Computed values

| Formula | Space group | Functional | Theoretical largest energy gap near the Fermi level [eV] | Theoretical ε(lowest unoccupied) − ε(highest occupied) [eV] |
|---|---|---|---|---|
| KNa₂LaCl₆ (potassium sodium lanthanum chloride) | R3, #146 | HISS | 7.420 | 7.420 |